First-principles data

compound  space group  case  experimental value  theory  result
CoLuSn  Pnma, No. 62  -  -  r2SCAN  density 9.84 g/cm3; decomposition energy ΔEd (compound minus competing phases) 5 meV atom⁻¹; cohesive energy (E_coh) 4.55 eV per atom; N(EF) 0.57 per eV per atom
Bi2Si3O6(BO3)2  I213  -  -  r2SCAN  density 4.46 g/cm3; cohesive energy (E_coh) 5.84 eV per atom
YAP (AlO3Y)  -  -  density = 5.35 g/cm³ (orthorhombic perovskite)  r2SCAN  density 5.35 g/cm3; decomposition energy ΔEd (compound minus competing phases) -2 meV atom⁻¹; cohesive energy (E_coh) 6.89 eV per atom
Ac4AsNaTe4  R-3m, No. 166  -  -  r2SCAN  density 6.91 g/cm3; decomposition energy ΔEd (compound minus competing phases) 8 meV atom⁻¹; cohesive energy (E_coh) 4.47 eV per atom; N(EF) 0.33 per eV per atom
As6Re4Se3  R3m, No. 160  -  -  r2SCAN  density 9.41 g/cm3; decomposition energy ΔEd (compound minus competing phases) -17 meV atom⁻¹; cohesive energy (E_coh) 4.47 eV per atom; N(EF) 0.05 per eV per atom
NaLuO2  C2/c  -  -  r2SCAN  density 7.47 g/cm3; decomposition energy ΔEd (compound minus competing phases) -142 meV atom⁻¹; cohesive energy (E_coh) 5.83 eV per atom
Hf2S4Se2Ta  R-3m, No. 166  -  -  r2SCAN  density 6.47 g/cm3; decomposition energy ΔEd (compound minus competing phases) 18 meV atom⁻¹; cohesive energy (E_coh) 5.67 eV per atom; N(EF) 0.15 per eV per atom
Cl12K3Na3Tb2  Ia-3d, No. 230  -  -  r2SCAN+rVV10  density 2.60 g/cm3; decomposition energy ΔEd (compound minus competing phases) 58 meV atom⁻¹
Rb4P2S6  C2/m  -  -  r2SCAN  density 2.51 g/cm3; decomposition energy ΔEd (compound minus competing phases) 41 meV atom⁻¹; cohesive energy (E_coh) 3.37 eV per atom
ZrAuGa  P-6m2  -  -  r2SCAN+rVV10  density 10.81 g/cm3; decomposition energy ΔEd (compound minus competing phases) -32 meV atom⁻¹; cohesive energy (E_coh) 4.93 eV per atom; N(EF) 0.30 per eV per atom
AlCdF6Rb  F-43m, No. 216  -  -  r2SCAN  density 4.21 g/cm3; decomposition energy ΔEd (compound minus competing phases) 51 meV atom⁻¹; cohesive energy (E_coh) 4.39 eV per atom
Ir2Ni2Re  C2/m, No. 12  -  -  r2SCAN  density 17.78 g/cm3; decomposition energy ΔEd (compound minus competing phases) 73 meV atom⁻¹; cohesive energy (E_coh) 6.30 eV per atom; N(EF) 0.76 per eV per atom
Ba3Na2O5Sc2Se2  I4/mmm, No. 139  -  -  r2SCAN  density 4.89 g/cm3; decomposition energy ΔEd (compound minus competing phases) 34 meV atom⁻¹; cohesive energy (E_coh) 5.36 eV per atom
Bi2F7K  R-3m, No. 166  -  -  r2SCAN  density 5.79 g/cm3; decomposition energy ΔEd (compound minus competing phases) 49 meV atom⁻¹; cohesive energy (E_coh) 3.81 eV per atom
Ga3Nb2Ti3  P6_3/mcm, No. 193  -  -  r2SCAN  density 6.61 g/cm3; decomposition energy ΔEd (compound minus competing phases) 63 meV atom⁻¹; cohesive energy (E_coh) 4.85 eV per atom; N(EF) 0.32 per eV per atom
CaLu2O4  Pnma, No. 62  -  density = 8.09 g/cm³ (CaFe2O4 type, single crystal, X-ray diffraction)  r2SCAN+rVV10  density 8.31 g/cm3; decomposition energy ΔEd (compound minus competing phases) 23 meV atom⁻¹; cohesive energy (E_coh) 6.97 eV per atom
AsBaGeRu2  I4mm, No. 107  -  -  r2SCAN  density 7.63 g/cm3; decomposition energy ΔEd (compound minus competing phases) 15 meV atom⁻¹; cohesive energy (E_coh) 4.94 eV per atom; N(EF) 0.44 per eV per atom
Cs2TeF6  P31c  -  -  r2SCAN+rVV10  density 4.57 g/cm3; decomposition energy ΔEd (compound minus competing phases) -15 meV atom⁻¹; cohesive energy (E_coh) 3.75 eV per atom
Ba3In2O5Se  P4/mmm  -  -  r2SCAN  density 6.37 g/cm3; decomposition energy ΔEd (compound minus competing phases) -7 meV atom⁻¹; cohesive energy (E_coh) 4.85 eV per atom
UIn3  Pm-3m  -  -  r2SCAN  density 9.74 g/cm3; decomposition energy ΔEd (compound minus competing phases) -129 meV atom⁻¹; cohesive energy (E_coh) 3.47 eV per atom; N(EF) 0.46 per eV per atom
BiO4P  C222_1, No. 20  -  BiO4P (P21/m): density = 6.323 g/cm³  r2SCAN  density 5.91 g/cm3; cohesive energy (E_coh) 4.88 eV per atom
Cu7S8Sn2  Pm, No. 6  -  -  r2SCAN  density 4.86 g/cm3; decomposition energy ΔEd (compound minus competing phases) 45 meV atom⁻¹; cohesive energy (E_coh) 3.74 eV per atom; N(EF) 0.31 per eV per atom
HIr8Si8U4  Fmm2, No. 42  spin polarization neglected  -  r2SCAN  density 13.97 g/cm3; cohesive energy (E_coh) 6.41 eV per atom; N(EF) 0.89 per eV per atom
AsCsIr2P  I4mm, No. 107  -  -  PBE  density 8.70 g/cm3; decomposition energy ΔEd (compound minus competing phases) -8 meV atom⁻¹; cohesive energy (E_coh) 4.93 eV per atom; N(EF) 0.26 per eV per atom
Ba2MoO5  Pnma, No. 62  -  -  r2SCAN  density 6.12 g/cm3; decomposition energy ΔEd (compound minus competing phases) -31 meV atom⁻¹; cohesive energy (E_coh) 5.81 eV per atom
LiAlH4  I41/a  -  LiAlH4 (monoclinic, P21/c): density = 0.92 g/cm³ (298 K)  rev-vdW-DF2  density 1.18 g/cm3; decomposition energy ΔEd (compound minus competing phases) 17 meV atom⁻¹
NiAs-type MgTe  P63/mmc  -  MgTe (phase not stated): density = 3.86 g/cm³ (hexagonal), cohesive energy = 132 kcal/mol (four-coordinate structure)  r2SCAN  density 4.79 g/cm3; cohesive energy (E_coh) 2.99 eV per atom
CuF4Ni  Cmmm, No. 65  -  -  r2SCAN  density 4.81 g/cm3; decomposition energy ΔEd (compound minus competing phases) 36 meV atom⁻¹; cohesive energy (E_coh) 4.02 eV per atom
CrB-type HfPt  -  -  -  PBE  density 16.33 g/cm3; decomposition energy ΔEd (compound minus competing phases) -122 meV atom⁻¹; cohesive energy (E_coh) 7.09 eV per atom; N(EF) 0.45 per eV per atom
Dy2Ir3Ge5  Ibam  -  -  r2SCAN  density 11.76 g/cm3; decomposition energy ΔEd (compound minus competing phases) 4 meV atom⁻¹; N(EF) 0.34 per eV per atom
AuHo2NiSb2  P-4m2, No. 115  -  -  PBEsol  density 10.27 g/cm3; N(EF) 0.48 per eV per atom
brucite (H2MgO2)  -  -  density = 2.4 g/cm³ (brucite, synthetic), cohesive energy = 2005.9 kJ/mol (298 K)  r2SCAN  density 2.42 g/cm3; decomposition energy ΔEd (compound minus competing phases) -20 meV atom⁻¹; cohesive energy (E_coh) 4.28 eV per atom